crystal  symmetry  theory  result
Ag3Te2Cl  P-1  r²SCAN+rVV10  3p-projected electron count per Cl site in the occupied bands 5.6; occupied Cl 3p band centre relative to the VBM -4.19 eV
InGaVF6  P312  r²SCAN+U  4p-projected electron count per Ga site in the occupied bands 0.6; occupied Ga 4p band centre relative to the VBM -7.48 eV; 3d-projected electron count per V site in the occupied bands 3.4; occupied V 3d band centre relative to the VBM -0.65 eV; 2p-projected electron count per F site in the occupied bands 5.6; occupied F 2p band centre relative to the VBM -6.19 eV
C4H18Cl2CuN10O2  P-1  r²SCAN+rVV10  2p-projected electron count per N site in the occupied bands 3.9; occupied N 2p band centre relative to the VBM -5.63 eV; 1s-projected electron count per H site in the occupied bands 0.4; occupied H 1s band centre relative to the VBM -8.29 eV; 3p-projected electron count per Cl site in the occupied bands 5.7; occupied Cl 3p band centre relative to the VBM -2.10 eV
Cu5Ag  Cmmm  r2SCAN  3d-projected electron count per Cu site in the occupied bands 9.8; mean energy of the filled copper 3d states measured from the Fermi level -2.88 eV; 4d-projected electron count per Ag site in the occupied bands 9.8; mean energy of the filled silver 4d states measured from the Fermi level -5.47 eV
Rb3MgCd2F9  P-3m1  r2SCAN  4p-projected electron count per Rb site in the occupied bands 6.0; occupied Rb 4p band centre relative to the VBM -7.44 eV; 4d-projected electron count per Cd site in the occupied bands 9.9; occupied Cd 4d band centre relative to the VBM -4.84 eV; 2p-projected electron count per F site in the occupied bands 5.8; occupied F 2p band centre relative to the VBM -1.56 eV
C6H6N4O3Pb  P21/c  r²SCAN+rVV10  6s-projected electron count per Pb site in the occupied bands 1.9; occupied Pb 6s band centre relative to the VBM -5.95 eV; 6p-projected electron count per Pb site in the occupied bands 0.9; occupied Pb 6p band centre relative to the VBM -4.39 eV; 2p-projected electron count per C site in the occupied bands 2.6; occupied C 2p band centre relative to the VBM -5.56 eV
Li2FeV(PO4)2F2  P-1  r²SCAN+U  3d-projected electron count per Fe site in the occupied bands 5.6; occupied Fe 3d band centre relative to the VBM -7.09 eV; 3d-projected electron count per V site in the occupied bands 3.0; occupied V 3d band centre relative to the VBM -2.27 eV; 3p-projected electron count per P site in the occupied bands 1.0; occupied P 3p band centre relative to the VBM -6.42 eV
ScPd4Sn  C2/m  r2SCAN  3d-projected electron count per Sc site in the occupied bands 1.7; mean energy of the filled scandium 3d states measured from the Fermi level -2.72 eV; 4d-projected electron count per Pd site in the occupied bands 9.4; mean energy of the filled palladium 4d states measured from the Fermi level -3.03 eV; 5s-projected electron count per Sn site in the occupied bands 1.3; mean energy of the filled tin 5s states measured from the Fermi level -8.19 eV
SrSnO3  C2/m  r2SCAN  5s-projected electron count per Sn site in the occupied bands 0.7; occupied Sn 5s band centre relative to the VBM -5.95 eV; 5p-projected electron count per Sn site in the occupied bands 0.9; occupied Sn 5p band centre relative to the VBM -3.20 eV; 2p-projected electron count per O site in the occupied bands 5.1; occupied O 2p band centre relative to the VBM -1.56 eV
Sc5NiIr4  P4/mmm  r2SCAN  3d-projected electron count per Sc site in the occupied bands 1.9; mean energy of the filled scandium 3d states measured from the Fermi level -2.79 eV; 3d-projected electron count per Ni site in the occupied bands 8.9; mean energy of the filled nickel 3d states measured from the Fermi level -2.07 eV; 5d-projected electron count per Ir site in the occupied bands 8.1; mean energy of the filled iridium 5d states measured from the Fermi level -3.04 eV
K2Ag2TiTe4  C222  r²SCAN+rVV10  3p-projected electron count per K site in the occupied bands 6.0; occupied K 3p band centre relative to the VBM -14.52 eV; 4d-projected electron count per Ag site in the occupied bands 9.9; occupied Ag 4d band centre relative to the VBM -4.33 eV; 3d-projected electron count per Ti site in the occupied bands 2.8; occupied Ti 3d band centre relative to the VBM -1.92 eV
CuFeCrTe4  P4122  r2SCAN  5s-projected electron count per Te site in the occupied bands 1.8; mean energy of the filled tellurium 5s states measured from the Fermi level -11.51 eV; 5p-projected electron count per Te site in the occupied bands 4.5; mean energy of the filled tellurium 5p states measured from the Fermi level -3.15 eV
CaPdUO6  P-31c  r2SCAN  2p-projected electron count per O site in the occupied bands 4.7; occupied O 2p band centre relative to the VBM -2.59 eV
Ta4Fe2N  Fd-3m  r2SCAN  5d-projected electron count per Ta site in the occupied bands 3.9; mean energy of the filled tantalum 5d states measured from the Fermi level -2.55 eV; 3d-projected electron count per Fe site in the occupied bands 6.7; mean energy of the filled iron 3d states measured from the Fermi level -2.51 eV; 2p-projected electron count per N site in the occupied bands 4.1; mean energy of the filled nitrogen 2p states measured from the Fermi level -6.33 eV
Ba4ZnIr2O10  Cmc21  r2SCAN  2p-projected electron count per O site in the occupied bands 5.1; occupied O 2p band centre relative to the VBM -3.38 eV
NiRuTe4  P21/c  r2SCAN  5p-projected electron count per Te site in the occupied bands 4.1; mean energy of the filled tellurium 5p states measured from the Fermi level -3.75 eV
LaMg6Zn2  P4/mmm  r2SCAN  5d-projected electron count per La site in the occupied bands 2.9; mean energy of the filled lanthanum 5d states measured from the Fermi level -1.34 eV; 4f-projected electron count per La site in the occupied bands 0.1; mean energy of the filled lanthanum 4f states measured from the Fermi level -0.99 eV; 3d-projected electron count per Zn site in the occupied bands 10; mean energy of the filled zinc 3d states measured from the Fermi level -7.23 eV
TmMoO4Cl  C2/m  r2SCAN  3p-projected electron count per Cl site in the occupied bands 5.5; occupied Cl 3p band centre relative to the VBM -1.12 eV
La2PdPt3Sn2  P3m1  r2SCAN  5d-projected electron count per Pt site in the occupied bands 9.0; mean energy of the filled platinum 5d states measured from the Fermi level -3.32 eV; 5s-projected electron count per Sn site in the occupied bands 1.4; mean energy of the filled tin 5s states measured from the Fermi level -8.06 eV; 5p-projected electron count per Sn site in the occupied bands 2.8; mean energy of the filled tin 5p states measured from the Fermi level -3.34 eV
LiCm2IrO6  P21/c  r2SCAN  2p-projected electron count per O site in the occupied bands 4.9; mean energy of the filled oxygen 2p states measured from the Fermi level -3.84 eV
CsRb2EuF6  C2/m  r2SCAN  4f-projected electron count per Eu site in the occupied bands 6.1; occupied Eu 4f band centre relative to the VBM -0.60 eV; 2p-projected electron count per F site in the occupied bands 5.7; occupied F 2p band centre relative to the VBM -2.50 eV
LaB2O4Cl  P-1  r2SCAN  2p-projected electron count per O site in the occupied bands 4.8; occupied O 2p band centre relative to the VBM -3.27 eV; 3p-projected electron count per Cl site in the occupied bands 5.4; occupied Cl 3p band centre relative to the VBM -1.03 eV
PS2F  Pnna  r²SCAN+rVV10  3p-projected electron count per P site in the occupied bands 1.8; occupied P 3p band centre relative to the VBM -5.25 eV; 3p-projected electron count per S site in the occupied bands 4.3; occupied S 3p band centre relative to the VBM -2.22 eV; 2p-projected electron count per F site in the occupied bands 5.4; occupied F 2p band centre relative to the VBM -6.21 eV
GeBr2F10  P21/c  r²SCAN+rVV10  2p-projected electron count per F site in the occupied bands 5.4; occupied F 2p band centre relative to the VBM -3.12 eV